## luzonite Ga3AlAs4 (P-43m), Br on As's site, an ordered alloy
DD-RSH-CAM results
remark: a further charge may be stable
most positive thermodynamically stable charge state: 2 e
lowest stable charge state: 0.00 e

## rhombohedral ordered PbZr0.5Ti0.5O3 (R3m), Fe-on-Zr substitution (Fe_Zr)
DD-RSH-CAM results
remark: this method missed its lab check
most positive thermodynamically stable charge state: 2 e

## monoclinic B4C (Cm), Te-on-C substitution (Te_C), 2a site, CN = 6 (B), d_avg = 1.74 Å
DD-RSH-CAM results
remark: a further charge may be stable
most positive thermodynamically stable charge state: 2 e
lowest stable charge state: -2 e

## orthorhombic SrBi2Ta2O9 (Cmc21), Mg-on-Bi substitution (Mg_Bi)
HSE06 results
remark: a further charge may be stable; not checked against measurements
most positive thermodynamically stable charge state: 1 e
lowest stable charge state: -1 e

## tetragonal ordered Mg0.5Zn0.5Se (P-4m2), Hf-on-Mg substitution (Hf_Mg), alloy with ordered site occupancies
HSE06 results
most positive thermodynamically stable charge state: 2 e
lowest stable charge state: 0.00 e

## MgZn7Se8 (F-43m), interstitial Na, an ordered alloy
HSE06 results
remark: a lower state may be missing; this method missed its lab check
most positive thermodynamically stable charge state: 1 e
lowest stable charge state: 0.00 e

## γ-InSe, Sn-on-Se substitution (Sn_Se), 3a site, CN = 3 (In), d_avg = 2.65 Å
DD-RSH-CAM results
most positive thermodynamically stable charge state: 2 e

## ordered Hf0.5Zr0.5O2 (P-1), P-on-O substitution (P_O), ordered alloy, host site 2i (neighbors: 1 × Hf, 2 × Zr, 1 × O, ⟨d⟩ = 2.20 Å)
HSE06 results
remark: not checked against measurements
most positive thermodynamically stable charge state: 7 e

## substitutional Y on the Mo site next to Te vacancy in freestanding 2H-MoTe2 monolayer
HSE06 results
maximum stable defect charge q_max: 0.00 e
most negative stable charge state: -2 e

## tetragonal ordered Ga0.5Al0.5Sb (P-4m2), Cu-on-Al substitution (Cu_Al), alloy with ordered site occupancies
DD-RSH-CAM results
remark: this method missed its lab check
most positive thermodynamically stable charge state: 0.00 e
lowest stable charge state: -2 e

## orthorhombic ordered Mg0.5Zn0.5O (Pmc21), Sn-on-Zn substitution (Sn_Zn), alloy with ordered site occupancies
HSE06 results
remark: a further charge may be stable
most positive thermodynamically stable charge state: 2 e
lowest stable charge state: 0.00 e

## α-AlF3 (R-3c), interstitial Mn
HSE06 results
remark: a lower state may be missing; a charge may not be stable; the carriers may be the host's own; the guest may have taken a host atom's site; this method missed its lab check
most positive thermodynamically stable charge state: 4 e